Calculated properties

antiperovskite Mg3AsN
functional: DFT (r2SCAN)
bulk modulus B0: 95 GPa

monoclinic AgZn2Te3 (Cc)
functional: r2SCAN+rVV10
bulk modulus B0: 51 GPa

trigonal TiTaMoO6 (P-31c)
functional: r2SCAN+U
bulk modulus B0: 196 GPa

C9H7N5 (P-1)
functional: r2SCAN+rVV10
bulk modulus B0: 14 GPa

orthorhombic neodymium copper oxide (Nd2CuO4) (Cmce)
functional: DFT (r2SCAN)
bulk modulus B0: 146 GPa

Sr2IrZn6 (P-3m1)
functional: DFT (r2SCAN)
bulk modulus B0: 56 GPa

hafnium indium carbide MAX phase
functional: DFT (r2SCAN)
bulk modulus B0: 139 GPa

delafossite AgRhO2 (R-3m)
functional: DFT (r2SCAN)
bulk modulus B0: 164 GPa